Simulation summary

LAK ΔSCF on r²SCAN geometries gives a Zn atom (neighbours O at 1.81, 1.90 and 1.92 Å; nearest metal Zn at 2.76 Å; 2.36 Å from the defect) at an O vacancy (charge +2; the missing O was bonded to 1 In and 3 Zn; nearest metals Zn at 2.4 Å, In at 2.4 Å, Zn at 2.5 Å, Zn at 2.7 Å and Zn at 2.9 Å) in amorphous ternary oxide containing indium and zinc in a mole ratio of 1 to 3 (remark: not checked against measurements; a learned potential made the glass; without the cell's charged background, about 0.2 eV higher per unit of positive charge) a Zn 2p BE shift vs. mean Zn BE of the defect-free film of 0.86 eV. LAK ΔSCF on r²SCAN geometries gives a Zn atom (with a share of the trapped electrons; neighbours O at 1.99, 2.03 and 2.13 Å; nearest metal Zn at 2.67 Å; 1.44 Å from the defect) at an O vacancy (charge 0; the missing O was bonded to 4 Zn; nearest metals Zn at 1.4 Å, Zn at 1.6 Å, Zn at 1.7 Å, Zn at 2.3 Å and Zn at 3.1 Å) in amorphous ternary oxide containing indium and zinc in a mole ratio of 1 to 2 (remark: not checked against measurements; a learned potential made the glass) a Zn 2p BE shift vs. mean Zn BE of the defect-free film of 0.06 eV.